Computed values

ZnAl2O4 spinel, -2.25% uniaxial strain along [111] / optB86b-vdW / calculated lowest direct bandgap: 3.958 eV